the gas-phase reaction Hf(CH3)2Cp2 + cyclo[OSiH2OSiH2OSiH2OSiH2] → Hf(OSiH2OSiH2OSiH2OSiH2CH3)(CH3)Cp2, second reactant: a molecular model of a siloxane ring of four Si; surface modeled: silica / r²SCAN-D4//ωB97X-D3(BJ) (remark: not checked against measurements) / enthalpy change of the reaction at 298 K -94.6 kJ mol⁻¹
the gas-phase reaction Al(C2H5)2(CH3O) → Al(C2H5)(CH3O) + C2H5 / rev-vdW-DF2//PBE0-D3(BJ) (remark: not checked against measurements) / reaction enthalpy ΔrH at T = 298 K 294.4 kJ mol⁻¹
protonolysis reaction SiHCl3(g) + (CH3)2NNH2(g) → SiHCl2NHN(CH3)2(g) + HCl(g) / PW6B95-D3(BJ)//ωB97X-D3(BJ) / enthalpy change of the reaction at 298 K 16.6 kJ mol⁻¹
gas-phase reaction BH2(tBu) → BH3 + Me2C=CH2 / r²SCAN-D4//PBE0-D3(BJ) (remark: not checked against measurements) / reaction enthalpy ΔHr at T = 298 K 117.1 kJ mol⁻¹
gas-phase reaction InMe2(iBu) → InHMe2 + Me2C=CH2 / r²SCAN-D4//PBE0-D3(BJ) (remark: not checked against measurements) / reaction enthalpy ΔHr at T = 298 K 83.4 kJ mol⁻¹
gas-phase reaction PtMe2(cod) + NH3 → PtMe(NH2)(cod) + CH4, cod: 1,5-cyclooctadiene / r²SCAN-D4//PBE0-D3(BJ) (remark: not checked against measurements) / reaction enthalpy ΔHr at T = 298 K -23.2 kJ mol⁻¹
gas-phase reaction Ru(C6H6) + Si(NH2)4 → RuH(NHSi(NH2)3)(C6H6), second reactant: a molecular model of an amino group; surface modeled: silicon nitride / PBE0-D3(BJ)//ωB97X-D3(BJ) (ωB97X-V for some structures) (remark: not checked against measurements; the new group bends back onto the metal, which a surface may not allow) / enthalpy change of the reaction at 298 K -191.4 kJ mol⁻¹
gas-phase reaction CoCp2 + Si(OH)4 → Co(OSi(OH)3)Cp + CpH, second reactant: a molecular model of a silanol, in a model with no Si-H; surface modeled: silica / r²SCAN-D4//ωB97X-D3(BJ) (remark: not checked against measurements) / enthalpy change of the reaction at 298 K 108.2 kJ mol⁻¹
gas-phase reaction AsH2(NEt2) → AsH + HNEt2 / r²SCAN-D4//PBE0-D3(BJ) (remark: not checked against measurements) / reaction enthalpy ΔHr at T = 298 K 116.7 kJ mol⁻¹
YCl2 + SiH3Cl abstraction channel of the gas-phase YCl3 + SiH3 reaction / CCSD(T)//ωB97X-D3(BJ) (remark: the same calculation in ωB97M-V missed its lab check on transition metals' reaction enthalpies) / enthalpy change of the reaction at 298 K 63.3 kJ mol⁻¹
gas-phase reaction Rh(C2H4)2Cp → Rh(C2H4)2 + Cp / RPBE//PBE0-D3(BJ) (remark: not checked against measurements) / reaction enthalpy ΔrH at T = 298 K 262.9 kJ mol⁻¹
gas-phase reaction cyclo[CH(CH3)CH2CH2CH2CH2CH2] → cyclo[C(CH3)CH2CH2CH2CH2CH] + H2 / optB88-vdW//PBE0-D3(BJ) (remark: not checked against measurements) / reaction enthalpy ΔrH at T = 298 K 97.8 kJ mol⁻¹